DFT results

Q: What does r2SCAN+D3(BJ) give for TaWS₃Se (space group Cm, #8)?
A: The formation energy per atom is -1.0 eV/atom.

Q: What does r2SCAN+D3(BJ)-ATM give for the Ge_B defect (site 2 of 2) in LiZnBO₃ (space group P-1, #2) (on 1 of 8 sublattice sites)?
A: The M_tot per cell is 1 μB and the highest spin moment of any atom is 0.132 μB.

Q: What does r2SCAN give for Cu₂MnSiSe₄ (space group I-42m, #121)?
A: The cell length a is 5.641 Å and the lattice parameter c is 10.88 Å.

Q: What does LDA give for a neutral Ga-on-Sb antisite (next to 4 In) in In3GaPSb3 (space group P1) (32-atom cell, from the pure elements) (remark: doubtful: it includes the strain energy of another functional's geometry)?
A: The E_form is 1.4 eV.

Task: estimate the r2SCAN+D3(BJ)+SOC result for the Cd_Au defect (8-fold site) in Zr₄NbAu₃ (space group P4/mmm, #123) (on 1 of 12 sublattice sites).
Answer: electronic DOS in a window of about ±0.4 eV centered on the Fermi energy 1.074 states/eV per atom

Task: estimate the PBEsol result for the S_As defect in CdSnGePAs (space group P1, #1) (on 1 of 7 sublattice sites).
Answer: electronic DOS in a window of about ±0.4 eV centered on the Fermi energy 0.153 states/eV per atom

Task: estimate the PBEsol result for the Sc₃Mo₄ (001) surface (space group I4/mmm, #139) (film 12.6 angstroms in thickness).
Answer: work function φ 3.1 eV

Task: estimate the PBEsol result for Ga substituting for Co (next to 12 Co) in Co7Al (space group Fm-3m) (1 in 28).
Answer: substitution energy E_sub -0.6 eV

Q: What does vdW-DF3-opt2 give for a thin (110)-oriented layer of ZrRhCuIn (≈9 Å thick, Cu → Ag substitution at the outermost Cu sites)?
A: The electronic DOS in a window of about ±0.2 eV centered on the Fermi energy is 0.761 states/eV per atom.

Q: What does PBEsol give for the neutral Zr_Hf defect in ordered Hf₀.₇₅Zr₀.₂₅C (space group Pm-3m, #221) (supercell size: 64 atoms) (remark: doubtful: the k-mesh, or the interpolation on it, may be too coarse)?
A: The electronic DOS in a window of about ±0.4 eV centered on the Fermi energy is 0.098 states/eV per atom.

Q: What does r2SCAN+rVV10 give for the PdNiIn₂Bi (11-20) surface (space group P3m1, #156) (film 6.7 angstroms in thickness)?
A: The work function φ is 4.3 eV.

Task: estimate the PBEsol result for the epsilon-Cu₃Sn (001) surface (space group Pmmn, #59) (film 14.3 angstroms in thickness).
Answer: electronic DOS in a window of about ±0.2 eV centered on the Fermi energy 0.369 states/eV per atom

Q: What does r2SCAN give for the (010) surface of K5H3F2 (space group C2/m) (5.8 Å film)?
A: The E_surf is 0.4 J/m².

Task: estimate the r2SCAN result for the In₅N₂As₂Sb (010) surface (space group Cm, #8) (film 8.0 angstroms in thickness).
Answer: VBM depth below vacuum 5.0 eV

Task: estimate the r2SCAN result for ordered LaP₀.₈Sb₀.₂ (space group C2/m, #12).
Answer: shortest interatomic distance 2.998 Å

Task: estimate the WC+SOC result for WCr₃ (space group Fm-3m, #225).
Answer: theoretical bandgap energy 0.0 eV